{"formula": "ScV₂N₃", "sg": "Immm, No. 71", "xc": "PET-MAD-S 1.6 (machine-learned potential)", "lowest q = 0 optical phonon frequency ν_opt (minus sign if imaginary) [cm^-1]": -147.6}
{"formula": "Mg₃Hf₃Cu₃ZnIn₂", "sg": "Imm2, No. 44", "xc": "DFT (r2SCAN)", "B0 [GPa]": 96}
{"formula": "TaCo₃", "sg": "I4/mmm, No. 139", "xc": "DFT-PBEsol", "remark": "without LO-TO splitting", "highest phonon wavenumber at q = 0 (without LO–TO splitting) [cm^-1]": 248}
{"formula": "Mg₂Cd₂ZnS₅", "sg": "Imm2, No. 44", "xc": "PET-MAD-S 1.6 (machine-learned potential)", "atomic volume [Å³/atom]": 23.0}
{"formula": "Cr2MoVN4", "sg": "P3m1", "case": "+1.6% biaxial strain in the (0001) plane", "xc": "DFT (r2SCAN)", "lattice parameter a [Å]": 2.804, "cell parameter along the c axis [Å]": 10.45, "ρ_calc [g/cm^3]": 7.162, "mean nearest-neighbour distance [Å]": 2.069, "smallest first-neighbour distance of nitrogen [Å]": 2.040, "longest N–neighbour distance in the first coordination sphere [Å]": 2.136}
{"formula": "spinel CdAl2O4", "sg": "Fd-3m", "case": "+4.5% shear strain between [110] and [001]", "xc": "WC", "calculated minimum direct band gap [eV]": 2.536}
{"formula": "In4PAsSb2", "sg": "R3m", "xc": "DFT-PBEsol", "atomic volume [Å³/atom]": 30.6}
{"formula": "Zr₂CuAs₄", "sg": "P4̄m2, No. 115", "xc": "HISS", "lowest q = 0 optical phonon frequency ν_opt (minus sign if imaginary) [cm^-1]": 82.65}
{"formula": "Ca₃STe₂", "sg": "I4/mmm, No. 139", "xc": "PBEsol+D3(BJ)", "calculated minimum direct band gap [eV]": 1.430}
{"formula": "HgGa₄Sb₄Te", "sg": "R3m, No. 160", "xc": "DFT-PBEsol", "E_form [eV/atom]": -0.12}
{"formula": "CaN₂", "sg": "I4/mmm, No. 139", "case": "same cell size and shape as SrN₂", "xc": "DFT-PBEsol", "(ρλ)_ab [10⁻¹⁶ Ω m²]": 15.52, "product of resistivity and electron mean free path along the c direction [10⁻¹⁶ Ω m²]": 7.364}
{"formula": "HfNi₂Si₂", "sg": "I4/mmm, No. 139", "case": "ε_[001] = +2%, uniaxial", "xc": "DFT (LDA)", "DOS near EF (about ±0.2 eV) [states/eV per atom]": 0.558, "E_strain [meV/atom]": 2.725, "stress along the uniaxial loading direction (positive for tension) [GPa]": 3.549}
{"formula": "Al₂In₂PAsSb₂", "sg": "Cm, No. 8", "xc": "MACE-MPA-0 (machine-learned potential)", "lowest q = 0 optical phonon frequency ν_opt (minus sign if imaginary) [cm^-1]": 42.10}
{"formula": "ZrMoS₄", "sg": "Pm, No. 6", "xc": "rVV10", "lowest q = 0 optical phonon frequency ν_opt (minus sign if imaginary) [cm^-1]": 107.2}
{"formula": "TiNbSi₄C₆", "sg": "Pmm2, No. 25", "xc": "hybrid DFT (HSE06)", "atomic volume [Å³/atom]": 11.3}
{"formula": "MgHfPtZn", "sg": "F4̄3m, No. 216", "case": "+1.5% (001) biaxial strain", "xc": "HSE12s", "calculated Eg [eV]": 0.00}